Relaxed structures from a DFT study of Ga on Al's site next to Hf on Al's site in Al2O3 (C2/m)

They can include metastable forms and reference structures, such as a clean host or a free molecule. Learned potentials proposed many of the starting structures, and made any amorphous part.

A periodic cell (Al74GaHfO114, charge -1), relaxed in r2SCAN:
190
Lattice="1.3651 11.64 -5.4524 -10.4439 5.82 -5.4524 3.1743 7.275 10.9047" pbc="T T T"
Al -8.414 17.458 -9.292
O -8.02 14.56 -7.577
O -8.022 17.467 -7.582
O -8.102 11.666 -7.499
Al -5.234 13.038 -7.094
Al -5.201 15.987 -7.071
O -4.275 11.604 -6.785
O -4.286 14.513 -6.792
Al -2.445 14.531 -6.451
Al -8.325 16.007 -6.452
Al -8.322 10.188 -6.422
Al -8.345 13.104 -6.425
O -0.598 11.651 -5.8
O -6.503 13.094 -5.814
O -6.496 16.006 -5.825
O -6.497 18.915 -5.828
O -6.531 10.173 -5.733
O -8.506 8.715 -5.073
O -2.595 13.091 -5.078
O -8.487 14.554 -5.077
O -2.588 16.001 -5.091
O -2.543 10.195 -5.029
O -8.504 11.649 -5.037
Al -6.651 5.852 -4.458
Al -6.667 11.622 -4.451
Al -6.653 14.539 -4.461
Al -6.661 17.455 -4.462
Al -6.665 20.377 -4.464
Al -6.666 8.745 -4.429
Al -0.73 10.184 -4.425
Al -0.758 13.091 -4.446
O -4.819 17.457 -4.155
O 1.107 10.176 -4.121
O -4.824 11.636 -4.115
O 1.082 13.092 -4.117
O -4.814 14.555 -4.129
O -4.838 8.731 -4.016
Al -3.841 7.289 -3.863
Al -3.882 10.183 -3.839
Al -3.892 13.091 -3.838
Al -3.876 16.008 -3.843
O -6.97 4.401 -3.326
O -6.996 7.278 -3.308
O -1.003 8.715 -3.302
O -7.009 10.186 -3.281
O -1.049 11.645 -3.3
O -6.973 13.092 -3.317
O -1.076 14.549 -3.306
O -6.974 15.999 -3.329
O -6.973 18.916 -3.338
O -3.452 18.963 -2.254
O -3.482 4.346 -2.136
O -3.453 7.268 -2.143
O -3.462 10.191 -2.131
O -3.488 13.093 -2.132
O -3.471 16.022 -2.132
Al -0.671 2.91 -1.594
Al -0.62 5.815 -1.584
Al -6.564 7.265 -1.617
Al -0.654 8.738 -1.594
Al -6.576 10.175 -1.596
Al -0.653 11.646 -1.599
Al -6.581 13.085 -1.612
Al -0.692 14.549 -1.587
Al -6.572 16 -1.62
Al -0.675 17.478 -1.618
Al -6.571 18.932 -1.623
Al -6.597 21.86 -1.64
O -5.635 17.465 -1.384
O -5.664 20.416 -1.422
O 0.273 4.343 -1.273
O -5.625 5.808 -1.332
O 0.261 7.293 -1.269
O -5.631 8.721 -1.311
O 0.278 10.194 -1.305
O -5.639 11.631 -1.317
O 0.271 13.105 -1.306
O -5.643 14.537 -1.342
O 0.236 16.014 -1.289
Al -3.81 17.549 -1.101
Al -3.834 20.431 -1.111
Al -3.775 5.814 -1.019
Al -3.782 8.725 -1.022
Al -3.796 11.637 -0.998
Al 2.112 13.097 -0.997
Al -3.803 14.548 -0.988
O -1.974 2.902 -0.358
O -1.951 5.81 -0.363
O -1.957 8.734 -0.364
O -7.883 10.192 -0.367
O -1.951 11.627 -0.362
O -7.88 13.091 -0.366
O -1.998 17.568 -0.41
O -1.982 14.487 -0.349
O -4.036 19.083 0.091
O -3.941 7.272 0.33
O -4.088 15.925 0.339
O -3.957 21.885 0.326
O -3.949 10.179 0.354
O 1.958 11.64 0.367
O -3.964 13.058 0.369
O 1.959 14.546 0.363
Al -2.221 19.086 0.858
Al -2.126 4.358 0.999
Al -2.118 7.269 0.988
Al -2.111 10.169 0.989
Al -8.037 11.651 0.987
Al -2.107 13.046 0.984
O -0.293 4.362 1.348
O -0.284 7.277 1.348
O -6.197 8.752 1.286
O -0.264 10.18 1.331
O -6.204 11.646 1.312
O -0.253 13.095 1.349
O -6.223 14.513 1.328
Hf -2.245 16.167 1.321
O -6.139 17.495 1.319
O -6.079 20.298 1.347
O -0.182 16.004 1.385
O -0.359 18.887 1.351
Al -5.261 7.288 1.526
Al 0.651 2.908 1.619
Al 0.647 5.816 1.633
Al 0.67 8.725 1.623
Al -5.253 10.201 1.576
Al 0.677 11.631 1.63
Al -5.25 13.087 1.615
Al -5.346 15.992 1.623
Al -4.979 18.832 1.636
Al -5.226 21.799 1.607
Al 0.725 14.523 1.658
Al 0.699 17.492 1.667
O -3.186 17.912 1.867
O -2.435 5.82 2.128
O -2.426 8.725 2.119
O -2.416 11.601 2.128
O 3.434 16.024 2.109
O -2.477 20.459 2.09
O -2.473 14.356 2.232
O 1.04 2.918 3.329
O 1.03 5.821 3.341
O 1.062 8.729 3.334
O -4.848 10.237 3.275
O 1.1 11.63 3.333
O -4.865 13.104 3.321
O -4.876 15.992 3.315
O 1.048 20.349 3.317
O 1.168 14.515 3.351
O 1.097 17.442 3.368
Al -2.013 8.754 3.815
Al -2.014 11.656 3.833
Ga -2.017 17.234 3.764
Al -1.978 14.567 3.927
O -1.104 7.291 4.14
O -1.074 10.198 4.125
O -7.015 11.661 4.11
O -7.011 14.548 4.139
O -1.045 13.073 4.153
Al 0.725 4.366 4.464
Al 0.735 7.278 4.466
Al 0.76 10.191 4.471
Al -5.173 11.668 4.453
Al 0.789 13.083 4.499
Al -5.162 14.554 4.466
O -0.892 15.792 4.499
Al 0.852 15.96 4.529
Al 0.721 18.892 4.485
O -3.319 8.811 5.034
O 2.593 10.168 5.097
O -3.316 11.672 5.073
O 2.627 13.062 5.108
O -3.33 14.551 5.113
O 2.63 16.007 5.122
O 0.572 5.843 5.826
O 0.563 8.726 5.837
O 0.618 11.624 5.836
O -5.32 13.106 5.816
O 0.715 14.475 5.905
Al -3.495 10.258 6.417
Al 2.396 8.725 6.458
Al 2.471 11.652 6.468
Al 2.524 14.503 6.508
O -1.651 10.199 6.766
O -1.627 13.111 6.776
Al -0.757 8.721 7.069
Al -0.695 11.647 7.058
O 2.071 7.274 7.589
O 2.14 10.188 7.594
O 2.154 13.065 7.626
Al 2.484 7.289 9.296
